Calculations on Cu diffusion in bulk Rh with RPBE (remark: the same calculation in r2SCAN missed its lab check) yield a migration barrier of the pair of substitutional Cu and a vacancy on Rh sites of 1.54 eV.